Calculated properties

1. B2Mn2Rh in #65: LAK magnetic moment 1.38 μB per atom
2. HfS4Zr in #164: PBEsol on HSE06 bands with spin–orbit coupling mean mobility of electrons over crystal directions at 300 K 19.16 cm² V⁻¹ s⁻¹, electron mobility in the ab plane at 300 K 26.86 cm² V⁻¹ s⁻¹, μe along c at 300 K 3.765 cm² V⁻¹ s⁻¹, average electron mobility in the strained plane at 300 K 26.86 cm² V⁻¹ s⁻¹, cross-plane electron mobility (normal to the strained plane, 300 K) 3.765 cm² V⁻¹ s⁻¹, hole mobility at 300 K averaged over x, y and z 24.33 cm² V⁻¹ s⁻¹
3. rubidium tetrachloropalladate in #123, on the lattice of K2PdCl4: DFT (PBEsol) electron band mass 0.98 m_e
4. La2Mg in #63: rev-vdW-DF2 average DOS within approximately ±0.2 eV of the Fermi level 1.094 states/eV per atom
5. Br4ClIn3Na2 in #12: BLYP formation energy -1.43 eV per atom
6. Cd4In6O12Te in #217: r2SCAN meta-GGA computed band gap 1.31 eV
7. C6NbTiW4 in #187: DFT (PBEsol) bulk modulus 349 GPa
8. AlPSiS in P3m1: HSE06+D3 (remark: without LO-TO splitting) maximum zone-center phonon frequency (no LO-TO splitting) 540 cm^-1
9. CuGaNb4 in #97: MACE-MPA-0 (machine-learned potential) bulk modulus 159 GPa
10. AlBiSe in P21/m, +1.2% uniaxial strain along [010]: DFT-LDA E_strain 0.719 meV atom⁻¹, axial stress under uniaxial loading (tensile positive) 0.738 GPa
11. Au2GaMn in #225, on the lattice of MnCu2Ga: HSE06 hybrid DFT average DOS within approximately ±0.2 eV of the Fermi level 0.271 states/eV per atom, spin polarisation of the electronic states near the Fermi level -24.50 %, highest spin moment of any atom 4.139 Bohr magnetons
12. CaO8SZr2 in #65: MACE-MPA-0 (machine-learned potential) bulk modulus 160 GPa